TASK predicts that yttrium selenide fluoride [P63/mmc, no. 194] has a theoretical VBM–CBM gap of 3.02 eV. GW (G0W0@PBEsol) predicts that AgHS [Aem2, no. 39] has a theoretical VBM–CBM gap of 3.13 eV. HSE06+D3(BJ) predicts that HfMoS3Te [P3m1, no. 156] has a theoretical VBM–CBM gap of 0.00 eV. hybrid DFT (HSE06) predicts that CaPtGe [Imm2, no. 44] (at 4.5 GPa) has a theoretical VBM–CBM gap of 0.00 eV.